Computed values

Ni3Si (Pm-3m), Li on Ni's site
functional: optB86b-vdW on r2SCAN geometries
remark: not checked against measurements
heat of solution of lithium (references: bulk Li and bulk Ni): 0.28 eV

excess Ni atom in non-crystalline Zn2SiO4, q = -1 e, Fermi level in mid-gap, arithmetic mean over the global-minimum sites of the cells
functional: DFT (r2SCAN)
remark: not checked against measurements; a learned potential made the glass
solution energy referenced to bulk Ni: 2.88 eV
solution energy referenced to the isolated Ni atom: -1.71 eV

N6 Ta5 (P6_3/mcm), Mn interstitial defect
functional: DFT (r2SCAN)
remark: not checked against measurements; the ideal crystal is unstable in this method; a structure wasn't relaxed in its final electronic state; the lone guest isn't fully relaxed
solution energy of Mn relative to bulk Mn: 1.48 eV

platinum dialuminide (PtAl2) (Fm-3m), F interstitial defect, lowest-energy F interstitial, CN = 2 Al, off-lattice displacement of host Pt, F referenced to gas-phase F2
functional: DFT (r2SCAN)
remark: not checked against measurements; the lowest interstitial has a host atom off its site, which may take a high barrier to reach; in the undisturbed crystal it would dissolve less, bind to vacancies more strongly and perhaps move faster
dissolution energy neglecting zero-point vibrations: -2.41 eV
E_sol (with ZPE): -2.39 eV

titanium disilicide (TiSi2) (Cmcm), substitutional Ca impurity at the Ti site
functional: PBEsol on r2SCAN geometries
remark: not checked against measurements
heat of solution of calcium (references: bulk Ca and bulk Ti): 2.44 eV

diniobium nitride (Nb2N) (P-31m), substitutional Pd impurity at the Nb site, element-rich limits at μi = μi(pure element) or where a vacancy formation energy reaches zero, other compounds neglected
functional: RPBE on r2SCAN geometries
remark: not checked against measurements
dissolution energy of Pd from bulk Pd (Nb-rich): 2.20 eV
dissolution energy of Pd from bulk Pd (N-rich): 0.98 eV

WSi2 (I4/mmm), Ir on Si's site, rich limits set by the pure elements or spontaneous vacancies, ignoring other compounds
functional: PBEsol on r2SCAN geometries
remark: not checked against measurements; may not be converged with the cell's size
dissolution energy of Ir from bulk Ir (W-rich): 2.09 eV
dissolution energy of Ir from bulk Ir (Si-rich): 2.76 eV

OsAl (Pm-3m), Ag on Os's site, rich limits set by the pure elements or spontaneous vacancies, ignoring other compounds
functional: DFT (r2SCAN)
remark: not checked against measurements
dissolution energy of Ag from bulk Ag (Os-rich): 0.54 eV
dissolution energy of Ag from bulk Ag (Al-rich): -0.35 eV

titanium carbide (TiC) (Fm-3m), S interstitial defect, ground-state site, S source: H2S, by-product: H2
functional: RPBE on rescaled r2SCAN geometries
remark: not checked against measurements; the lowest interstitial has a host atom off its site, which may take a high barrier to reach; in the undisturbed crystal it would dissolve less, bind to vacancies much more strongly and perhaps move faster
dissolution energy neglecting zero-point vibrations: 3.33 eV
ΔE_sol (with r2SCAN ZPE correction): 3.27 eV

iridium monosilicide (IrSi) (Pnma), substitutional Li impurity at the Ir site, element-rich limits at μi = μi(pure element) or where a vacancy formation energy reaches zero, other compounds neglected
functional: DFT (r2SCAN)
remark: not checked against measurements
dissolution energy of Li from bulk Li (Ir-rich): 0.49 eV
dissolution energy of Li from bulk Li (Si-rich): -0.97 eV

an extra Mo atom in amorphous La2Si2O7, charge 0, mean over cells' lowest sites
functional: PBEsol on r2SCAN geometries
remark: not checked against measurements; a learned potential made the glass
solution energy referenced to bulk Mo: 4.51 eV
solution energy referenced to the isolated Mo atom: -2.60 eV

an extra Ag atom in amorphous Ta39Al14N47, relaxed from the largest voids, mean over sites
functional: RPBE on r2SCAN geometries
remark: not checked against measurements; a learned potential made the glass
solution energy referenced to bulk Ag: 2.41 eV